DFT results

Q: What does r²SCAN+D3(BJ) give for Cd5Se4Te (I-4)?
A: The heat of formation is -0.69 eV per atom.